{"compound": "tetragonal W₂Mo₂Si₇Ge", "space_group": "I4mm, no. 107", "system": "at 1.5 GPa", "method": "optPBE-vdW", "average volume per atom [A^3/atom]": 14.0}